Simulation summary

We ran ωB97M-V//ωB97X-D3(BJ) on CHF₂CF₂CH₂F⁺ → CH₂F⁺ + CHF₂CF₂ (gas phase) (parent molecule: 1,1,2,2,3-pentafluoropropane) (remark: not checked against measurements) and found that its D(0 K) is 1.80 eV. When the reaction RhH(CO)₃(g) + e⁻ → Rh(CO)₃⁻(g) + H(g) is calculated with r2SCAN-D4//ωB97X-D3(BJ) (remark: not checked against measurements), the thermodynamic energy threshold E_thr at 0 K is 0.44 eV. We ran rev-vdW-DF2 on substitutional Mo at the Al site 2.1 Å below the Al/Ni-terminated NiAl(110) surface and found that its signed vertical distance of Mo above the clean slab's top atoms is -2.05 Å, its distance of Mo from the ideal lattice position is 0.08 Å, its shortest d(Mo–Ni) is 2.41 Å, its shortest d(Mo–Al) is 2.89 Å, its net charge on molybdenum (Bader partitioning) is 0.41 e and its maximum displacement of the host atoms is 0.07 Å. We ran ωB97M-V/C-PCM//B3LYP-D4 on the aqueous cleavage of the Hf-N bond of Hf(NH2)3-NHHf(NH2)3 (a cluster model of a nitrogen-rich nitride of Hf) by H3PO4 (3 further explicit waters, etchant at 1 mol/L, a path on which the metal first binds the new group) (remark: this method missed its lab check; includes the metal's uptake of water; the metal may hold too few waters; forms with a further bridge, which can be much lower, were left out) and found that its Gibbs energy change ΔG for forming the prereaction complex from the separated reactants at 25 °C is -415.0 kJ mol⁻¹, its free energy of the Hf–O bond-forming transition state TS1 relative to the isolated reactants at 25 °C is -415.0 kJ mol⁻¹, its G(first intermediate) − G(separated reactants) at 25 °C (intermediate with the bond intact and a new non-water group on the metal) is -539.6 kJ mol⁻¹, its ΔG of TS2 vs. separated reactants (H transfer, 25 °C) is -496.8 kJ mol⁻¹, its ΔG(separated reactants → Int2) at 25 °C, with the bond still intact and a new ligand other than water on the metal is -509.3 kJ mol⁻¹ and its ΔG‡ for Hf-O bond formation via TS3 measured from the separated reactants at 25 °C is -496.6 kJ mol⁻¹. When the band of the symmetric N-H stretch of weakly hydrogen-bonded NH2 bonded to Si (one mode per cell) at the reacting site before the step N-H* + SiMe3(NMe2) → N-SiMe3* + HNMe2 on α-cristobalite SiO2(101) with 4.9 NH2 per nm² (1.6 nm² cell) is calculated with DFT (PBEsol) (remark: one of several forms of this termination), the mean bond distance of the stretching bonds is 1.031 Å. We ran HSE06 on r2SCAN geometries on an O atom (bonded to 3 In; 2.88 Å from the defect) at an O vacancy (charge 0; the missing O was bonded to 2 In, 1 Ga and 1 Zn; nearest metals Ga at 1.5 Å, In at 1.9 Å, Zn at 2.0 Å, In at 2.6 Å and Ga at 3.0 Å) in non-crystalline In–Ga–Zn oxide with [In]:[Ga]:[Zn] = 3:1:2 (remark: such values missed their lab check; a learned potential made the glass) and found that its ¹⁷O NMR quadrupolar coupling parameter C_Q is -3.57 MHz. When germanium-site cobalt (Co_Ge) in ordered Ge₀.₂₅Si₀.₇₅ (P4̄m2) (ordered compound, μi set to the pure elements) is calculated with rev-vdW-DF2 with HSE06 band edges (remark: not checked against measurements), the formation energy ΔEf with the Fermi level at the center of the bandgap is 1.39 eV and the lowest-formation-energy charge state at midgap is 0.00 e. When H₂O on AlN(101̄0) (F on every top Al, H on every top N, one each) (coverage 1.08 × 10¹⁴ cm⁻², molecular state) is calculated with rev-vdW-DF2//r2SCAN+rVV10 (remark: not checked against measurements), the binding energy to the surface (negative if bound) is -0.60 eV. We ran r2SCAN+rVV10 on r2SCAN geometries on (111) cleavage through a layer of interstitial O in Al (Fm3̄m) (Γ_O = 3.63 nm⁻² (1 per 4 primitive 2D cells), cell charge q = 0, cleaved between atomic planes spaced by 2.30 Å) (remark: not checked against measurements) and found that its change in unrelaxed cleavage energy per O atom with respect to the pristine crystal is -0.93 eV, its σ_max of the rigid traction–separation curve (estimated at the r²SCAN peak position) is 10.9 GPa and its relative change in maximum cleavage stress with respect to the pristine crystal, estimated at the separation where the r²SCAN traction peaks is -22.2 %. We ran PBE0-D3(BJ)//ωB97X-D3(BJ) on dissociative ionization of gaseous TiO by electron impact to form Ti⁺ + O + 2 e⁻ (remark: not checked against measurements) and found that its thermodynamic energy threshold E_thr at 0 K is 13.34 eV. When H2O adsorbed on a full inhibitor layer of aniline (bound by aniline + OH* → C6H6N* + H2O; 3.6 per nm²) on Co native oxide surface model: wurtzite CoO(0001), 5.7 OH/nm², all bridging (1.40 nm² periodic slab, gas held at 10 Pa) is calculated with transition-state theory on HSE06-D3(BJ)//r2SCAN+rVV10 (remark: r2SCAN+rVV10 missed its lab check on layers' densities and losses; includes a rearrangement of the surface), the log10 of the equilibrium fractional coverage by the intact molecule at 250 °C, ignoring reactions is -4.4. We ran RPBE on r2SCAN geometries on Bi_W in a-W₂N (site average) (remark: not checked against measurements; a learned potential made the glass; some hops end in hardly any well; only 1 site gave a value; sites were chosen for an easy hop of the host's atom) and found that its hopping barrier to a neighbouring vacant W site is 2.15 eV and its excess activation energy of vacancy-mediated hopping over W's own (hop barrier difference less vacancy binding) is -1.67 eV.